vdW-DF-C09 predicts that Mo3TaS8 (Imm2) (uniaxially strained by +1% along [010]) has a calculated bandgap energy of 0.0 eV. DFT-HSE06 predicts that ZnPbPAs (P3m1) (on the lattice of ZnSnPAs) has a calculated bandgap energy of 0.0 eV. PBE+U predicts that Mo2FeRbO8 (P-3m1) has a calculated bandgap energy of 1.7 eV. DFT-r2SCAN gives VNb4AlN6 (P3m1) a calculated bandgap energy of 0.0 eV.